Calculated properties

According to ωB97M-V//ωB97X-D3(BJ), gaseous Cu(N2) (name: (dinitrogen)copper) has a Cu 4s contribution to the orbital from which the electron is removed in vertical ionisation of 92 %, a fraction of the orbital vacated by vertical ionization not spanned by the occupied free-atom shells of 7 % and a r<sub>rms</sub> (ionized orbital, vertical ionization) of 1.7 angstrom.
At the ωB97M-V//ωB97X-D3(BJ) level, gaseous Cu(NH3) (name: amminecopper) shows a Cu 4s contribution to the orbital from which the electron is removed in vertical ionisation of 84 %, a N 2p contribution to the orbital from which the electron is removed in vertical ionisation of 4 %, a fraction of the orbital vacated by vertical ionization not spanned by the occupied free-atom shells of 6 % and a r<sub>rms</sub> (ionized orbital, vertical ionization) of 1.9 angstrom.